Calculated properties

With harmonic transition-state theory on RPBE//rev-vdW-DF2, we obtain for the reaction SiCl2I* → SiClI* + Cl* on Co/Si-terminated CoSi2(110) a log10 of the forward rate constant in s⁻¹ (200 °C) of 7.5, a log10 of the forward rate constant in s⁻¹ (300 °C) of 8.5, a log10 of the forward rate constant in s⁻¹ (400 °C) of 9.1 and a log10 of the backward rate constant in s⁻¹ (300 °C, per site at unit coverages) of 10.2. With harmonic transition-state theory on optB88-vdW//rev-vdW-DF2, we obtain for the ligand dissociation Al(N(CH<sub>3</sub>)<sub>2</sub>)2Cl(ad) → Al(N(CH<sub>3</sub>)<sub>2</sub>)Cl(ad) + N(CH<sub>3</sub>)<sub>2</sub>(ad) on NiAl(100) (Al-terminated) (remark: the same calculation in rev-vdW-DF2 missed its lab check on barriers) a log10 of the forward rate constant in s⁻¹ (200 °C) of 5.3, a log10 of the forward rate constant in s⁻¹ (300 °C) of 6.8, a log10 of the forward rate constant in s⁻¹ (400 °C) of 7.8, a log10 of the backward rate constant in s⁻¹ (300 °C, per site at unit coverages) of 6.7 and a log10 of the reaction probability per collision from the gas (300 °C) of 0.0. Calculations on Ru(acac)2(CO)<sub>2</sub>* → Ru(CH<sub>3</sub>C(O)CHC(CH<sub>2</sub>)O)(acac)(CO)<sub>2</sub>* + H* (acac = acetylacetonate) on Ru(0001) with a preadsorbed NH layer of 5.7 per nm² (1.59 nm² cell, acac: acetylacetonate) with harmonic transition-state theory on optB88-vdW//rev-vdW-DF2 (remark: the same calculation in rev-vdW-DF2 missed its lab check on clean surfaces' barriers; may be too fast, as any rise to the separated fragments isn't counted) yield a log10 of the forward rate constant in s⁻¹ (200 °C) of 11.2, a log10 of the forward rate constant in s⁻¹ (300 °C) of 11.5 and a log10 of the forward rate constant in s⁻¹ (400 °C) of 11.7. With harmonic transition-state theory on RPBE//rev-vdW-DF2, we obtain for the reaction AlHF* → AlF* + H* on Al-terminated D023-ZrAl3(110) a log10 of the forward rate constant in s⁻¹ (200 °C) of 11.1, a log10 of the forward rate constant in s⁻¹ (300 °C) of 11.6, a log10 of the forward rate constant in s⁻¹ (400 °C) of 11.9 and a log10 of the backward rate constant in s⁻¹ (300 °C, per site at unit coverages) of 11.8.